First-principles data

Within PBE, Ga2AlPAs2 (P3m1, #156) (uniaxial strain ∥ [0001]: -1.2%) is found to have a frequency of the lowest Γ-point optical mode (negative values denote imaginary frequencies) of 59.14 cm^-1.